DFT results

## Li3ScO3 (R-3), O vacancy
the study of a defect (r²SCAN, against HSE06's band edges) results
formation energy of V_O at midgap in the O-poor limit: 0.50 eV

## monoclinic YTa3O9 (P21/m, #11), O vacancy
the study of a defect (r²SCAN, against HSE06's band edges, with one trapped carrier's self-interaction removed) results
formation energy of V_O at midgap in the O-poor limit: -2.17 eV

## SrPdTeO6 (P312), O vacancy
the study of a defect (r²SCAN, against HSE06's band edges) results
formation energy of V_O at midgap in the O-poor limit: 1.93 eV

## ErPO4 (I41/amd), O vacancy
the study of a defect (r²SCAN, against HSE06's band edges) results
formation energy of V_O at midgap in the O-poor limit: 1.29 eV

## Ca6HfO8 (Fm-3m), O vacancy
the study of a defect (r²SCAN, against HSE06's band edges) results
formation energy of V_O at midgap in the O-poor limit: 0.00 eV

## trigonal Sr4Ta2O9 (P-3c1, #165), O vacancy
the study of a defect (r²SCAN, against HSE06's band edges) results
formation energy of V_O at midgap in the O-poor limit: -0.15 eV